First-principles data

| formula | space group | system | functional | result | expt. |
|---|---|---|---|---|---|
| double perovskite MoFeSr2O6 | I4/m, tetragonal | - | DFT (r2SCAN) | lattice parameter along the a axis 5.558 Å; c 7.932 Å | a = 5.571, c = 7.925 Å (rock-salt-ordered double perovskite) |
| MnBaS2O8 | R-3, rhombohedral | neutral O vacancy (4-fold site), 36-atom supercell, elemental reference states | DFT (r2SCAN) | formation enthalpy 3.14 eV | - |